{"compound": "single O impurity on a subsurface Ni site 3.4 Å deep in ferromagnetic Ni(100)", "system": "oxygen relaxes away from the ideal site", "method": "rev-vdW-DF2", "remark": "this method missed its lab check on pure metals", "energy of substituting oxygen from gaseous H2O less H2 for nickel, with the removed atom going to ferromagnetic solid nickel [eV]": 2.96, "segregation energy relative to the equivalent site 5.2 Å below the surface (negative if this site is favored) [eV]": 0.01}
{"compound": "substitutional As at a top-layer Al site of the Al/Ni-terminated NiAl(110) surface", "method": "rev-vdW-DF2", "remark": "this method missed its lab check on pure metals", "energy change on replacing one aluminum atom with arsenic drawn from gaseous AsH3 less 3/2 H2, the removed atom going to solid aluminum [eV]": -0.57, "segregation energy relative to the equivalent site 4.2 Å below the surface (negative if this site is favored) [eV]": -1.45}